Crystal, Symmetry, System, Method, Remark, Substitution energy [eV]
indium monotelluride (InTe), "Fm-3m, No. 225", "substitutional gold on the indium site (AuIn), 1 of 16 replaced", GGA-PBEsol, -, 0.46
Zr5Al3N, "P6_3/mcm, No. 193", "substitutional germanium on the aluminum site (GeAl), 1 of 12 replaced", GGA-PBEsol, -, -1.17
Ti2Si3, "Fmmm, No. 69", "substitutional vanadium on the titanium site (11-fold site), 1 of 12 replaced", HSE06, doubtful: it includes the strain energy of another functional's geometry, 1.24
Cs2PdS2, "Immm, No. 71", "substitutional chlorine on the sulfur site (ClS), 1 of 14 replaced", GGA-PBEsol, -, 0.02
Hf3Si2, "P4/mbm, No. 127", "substitutional lutetium on the hafnium site (LuHf) (4-fold site), 1 of 24 replaced", GGA-PBEsol, -, 0.63
Mg3Zr2, "R-3m, No. 166", "substitutional hafnium on the zirconium site (HfZr), 1 of 14 replaced", HSE06, -, -0.01
Pd3Bi, Pmma, "P substituting for Bi (site 2 of 2), 1 in 8", rMS-RPBEl, -, 0.49
BaMgGa, "P4/nmm, No. 129", "substitutional silver on the magnesium site (AgMg), 1 of 8 replaced", PET-OMat-S (machine-learned potential), -, 0.11
Fe2Pt, Fd-3m, "Ir substituting for Pt, 1 in 8", PET-OMat-S (machine-learned potential), -, 0.47
SnGe7Se3Te5, Pm, "S substituting for Te (site 2 of 5), 1 in 10", LDA, doubtful: it includes the strain energy of another functional's geometry, -0.43
AcScO3, Imma, "Sr substituting for Ac, 1 in 8", r²SCAN, -, 3.85
manganese ditelluride (MnTe2), "P-3m1, No. 164", "substitutional aluminum on the manganese site (AlMn), 1 of 9 replaced", HSE06, doubtful: it includes the strain energy of another functional's geometry, 0.29
WMo2Cr, "P4mm, No. 99", "substitutional rhenium on the tungsten site (ReW), 1 of 8 replaced", r²SCAN, -, -0.02
Ca3Mn2O7, "Cmc2_1, No. 36", "substitutional chlorine on the oxygen site (ClO) (site 3 of 4), 1 of 28 replaced", r²SCAN, not the ground state, 3.13
Hf3Ti7Ga3Sb3, "P-62m, No. 189", "substitutional germanium on the antimony site (GeSb), 1 of 6 replaced", GGA-PBEsol, -, -0.51
Ga4Al3As4Sb3, "P1, No. 1", "substitutional germanium on the arsenic site (GeAs) (site 3 of 4), 1 of 8 replaced", r²SCAN+D3(BJ)+SOC, doubtful: it includes the strain energy of another functional's geometry, 1.30
Sc4RuZnGa2, R-3m, "Ir substituting for Ru, 1 in 4", MS1, doubtful: it includes the strain energy of another functional's geometry, -0.69
Hf2Cr3Mn, "R-3m, No. 166", "substitutional tantalum on the hafnium site (TaHf), 1 of 8 replaced", r²SCAN, -, 0.01
MoNi2Si3, "Pmc2_1, No. 26", "substitutional vanadium on the molybdenum site, 1 of 4 replaced", HSE06, -, 0.08
ferroelectric LiTaO3, R3c, "Re substituting for Li, 1 in 8", HSE06, doubtful: it includes the strain energy of another functional's geometry, 5.54
La4Ni3Sb8, "Fmm2, No. 42", "substitutional lead on the antimony site (PbSb) (site 3 of 3), 1 of 16 replaced", GGA-PBEsol, -, 1.07
In3Se4, "R-3m, No. 166", "substitutional beryllium on the indium site (BeIn) (3-fold site), 1 of 12 replaced", rVV10, doubtful, 0.06
In3AlAs2Sb2, "Pmm2, No. 25", "substitutional silicon on the arsenic site (SiAs) (next to 4 In), 1 of 8 replaced", PET-MAD-S 1.6+D3(BJ) (machine-learned potential), -, 1.36
SeS, P212121, "As substituting for S (site 2 of 2), 1 in 16", r²SCAN+D3(BJ)-ATM, doubtful: it includes the strain energy of another functional's geometry, 0.60
BeAg2SiS4, I-4, "B substituting for Si, 1 in 5", r²SCAN+SOC, -, 1.96
cubic potassium bismuthide, -, "substitutional antimony on the bismuth site (SbBi), 1 of 8 replaced", vdW-DF, doubtful: it includes the strain energy of another functional's geometry, -0.17
PdAgO3, "Cmmm, No. 65", "substitutional sulfur on the oxygen site (SO) (3-fold site), 1 of 18 replaced", GGA-PBEsol, -, 1.03
SrCa2Ga2, "I4/mmm, No. 139", "substitutional lanthanum on the strontium site (LaSr), 1 of 5 replaced", SOGGA, doubtful: it includes the strain energy of another functional's geometry, -0.02
MgPt5P, P4/mmm, "Cl substituting for P, 1 in 4", HSE06, doubtful: it includes the strain energy of another functional's geometry, 5.23
Y3ScIn4N8, Cm, "Cd substituting for In (site 3 of 4), 1 in 8", GGA-PBEsol, -, 1.45
MgLi3, "Pm-3m, No. 221", "substitutional aluminum on the lithium site (AlLi), 1 of 24 replaced", HSE06, doubtful, -0.33
rhombohedral BiAlO3, R3c, "Te substituting for Al, 1 in 8", vdW-DF2, doubtful: it includes the strain energy of another functional's geometry, 8.91